Calculations on the elementary step Ir(CH$_{2}$CHCH$_{2}$)$_{3}$* → Ir(CH$_{2}$CHCH$_{2}$)$_{2}$(CH$_{2}$CCH$_{2}$)* + H* on O-covered Ir(111) with 7.4 preadsorbed O atoms per nm² (supercell area of 1.61 nm²) with r²SCAN+rVV10//rev-vdW-DF2 (remark: the same calculation in rev-vdW-DF2 missed its lab check on clean surfaces' barriers; the barrier may be far too high, as the path may not begin at the reactant's lowest pose) yield an activation barrier from the adsorbed reactant of 0.67 eV.
Calculations on the reaction (Cp)* → cyclo[CCHCHCHCH]* + H* on Si/Ti-terminated C54-TiSi2(131) (axes a < b < c) with r²SCAN+rVV10//rev-vdW-DF2 (remark: the same calculation in rev-vdW-DF2 missed its lab check) yield an activation barrier from the adsorbed reactant of 1.53 eV.
With rev-vdW-DF2, we obtain for the reaction cyclo[CCH(O)CH2CH2CCHCHCH2]* → cyclo[CCH(O)CH2CH2CCHCHCH]* + H* on Rh(100) (remark: this method missed its lab check) an activation barrier from the adsorbed reactant of 0.53 eV.
With RPBE//rev-vdW-DF2, we obtain for the reaction Mo(CH2CHCHCH2)3* → Mo(CH2CHCHCH2)2(CH2CHCHCH)* + H* on Mo(110) precovered with 11.4 H per nm² (1.75 nm² cell) (remark: the barrier may be far too high, as the path may not begin at the reactant's lowest pose; the reactant is unbound in this method, so this means little) an activation barrier from the adsorbed reactant of 1.15 eV.
Calculations on the reaction Al(CH3CH(CH2)CH3)2(dmap)* → Al(CH3CH(CH2)CH3)(dmap)* + CH3CH(CH2)CH3* on Al-terminated NiAl(100) (dmap: 1-dimethylamino-2-propoxide) with RPBE//rev-vdW-DF2 yield an activation barrier from the adsorbed reactant of 0.36 eV and an energy of the transition state relative to the gas-phase reactant of 0.02 eV.
With RPBE//rev-vdW-DF2, we obtain for the reaction CH3O* → HCHO* + H* on Al/Ru-terminated RuAl(110) an activation barrier from the adsorbed reactant of 0.75 eV.
Calculations on AlHI$_{2}$(ads) → AlHI(ads) + I(ads) on Al-terminated Ni$_{2}$Al$_{3}$(10$\bar{1}$1) with RPBE//rev-vdW-DF2 yield an activation barrier from the adsorbed reactant of 0.16 eV and an energy of the transition state relative to the gas-phase reactant of -1.71 eV.
With optB88-vdW//rev-vdW-DF2, we obtain for SiCl$_{4}$* scission to SiCl$_{3}$* + Cl* on Si-terminated IrSi (011) (axis convention b < a < c) precovered by 10.2 P nm⁻² (supercell area of 1.57 nm²) (remark: the same calculation in rev-vdW-DF2 missed its lab check on clean surfaces' barriers; DFT didn't follow the whole path) an activation barrier from the adsorbed reactant of 0.68 eV and an energy of the transition state relative to the gas-phase reactant of 0.22 eV.
With r²SCAN+rVV10//rev-vdW-DF2, we obtain for the reaction Al(CH3CH(CH2)CH3)Cl2* → Al(CH3CH(CH2)CH3)Cl* + Cl* on Al/Cu-terminated η2-CuAl(001) (axes b < c < a) (remark: the same calculation in rev-vdW-DF2 missed its lab check) an activation barrier from the adsorbed reactant of 0.70 eV and an energy of the transition state relative to the gas-phase reactant of -1.70 eV.
Calculations on the decomposition of Al(CH$_{3}$)$_{2}$Cl* to Al(CH$_{3}$)Cl* + CH$_{3}$* on the (110) face of IrAl terminated by both aluminum and iridium and carrying 3.9 Al adatoms per square nanometer (supercell area of 1.02 nm²) with optB88-vdW//rev-vdW-DF2 (remark: the same calculation in rev-vdW-DF2 missed its lab check on clean surfaces' barriers; it may split as it lands; the saddle is mainly another motion than the bond's breaking; further bonds break past the saddle) yield an activation barrier from the adsorbed reactant of 0.65 eV.
With optB88-vdW//rev-vdW-DF2, we obtain for the reaction Zr(CH3CH(CH2)CH3)CpCl2* → Zr(CH3C(CH2)CH3)CpCl2* + H* on Al-terminated D023-ZrAl3(110) (remark: the same calculation in rev-vdW-DF2 missed its lab check; the barrier may be too low, as DFT didn't follow the whole path) an activation barrier from the adsorbed reactant of 0.44 eV.
With RPBE//rev-vdW-DF2, we obtain for Me-amd release from adsorbed SiI$_{2}$N(C(CH$_{3}$)(NCH$_{3}$))(CH$_{3}$) to give adsorbed Me-amd and adsorbed SiI$_{2}$ on Ni/Si-terminated NiSi(010) (axes b < a < c) (Me-amd: N,N'-dimethylacetamidinate) an activation barrier from the adsorbed reactant of 0.98 eV.
With RPBE//rev-vdW-DF2, we obtain for the reaction Cu(hfac)(vtms)* → Cu(hfac)* + vtms* on Al-terminated θ-CuAl2(001) precovered with 1.6 CH3CH(CH2)CH3 per nm² (1.83 nm² cell, hfac: hexafluoroacetylacetonate, vtms: vinyltrimethylsilane, SiC5H12) (remark: the layer has a lower arrangement that the search missed; the barrier may be too high, as the path starts above the reactants' lowest state; the saddle has no imaginary mode on a rigid slab; the layer rearranges into a lower form than its reference) an activation barrier from the adsorbed reactant of 0.96 eV and an energy of the transition state relative to the gas-phase reactant of -0.07 eV.
Calculations on CH$_{2}$C* → CH$_{2}$* + C* on Co/Si-terminated CoSi$_{2}$(110) with optB88-vdW//rev-vdW-DF2 (remark: the same calculation in rev-vdW-DF2 missed its lab check) yield an activation barrier from the adsorbed reactant of 1.55 eV.
With optB88-vdW//rev-vdW-DF2, we obtain for the reaction HfH(NH2)CpCl* → Hf(NH2)CpCl* + H* on Hf/N-terminated HfN(100) (remark: the same calculation in rev-vdW-DF2 missed its lab check) an activation barrier from the adsorbed reactant of 0.97 eV.
With optB88-vdW//rev-vdW-DF2, we obtain for the reaction MoCp2* → Mo(cyclo[CCHCHCHCH])(Cp)* + H* on Mo/Si-terminated tetragonal MoSi2(110) (remark: the same calculation in rev-vdW-DF2 missed its lab check) an activation barrier from the adsorbed reactant of 0.41 eV.